A surface Mo atom (bonded to 10 Mo, and to 2 C of the adsorbate; 0.1 Å above the adsorbate-free surface's top heavy atom; one of 2 alike) beside intact adsorbed C2H2 on bare Mo(110) (coverage 0.89 per nm²) was studied in r2SCAN+rVV10, where its shortest Mo–Mo bond length equals 2.70 Å, its d_max(Mo–Mo) equals 3.18 Å and its molybdenum–carbon bond distance to the adsorbate equals 2.30 Å.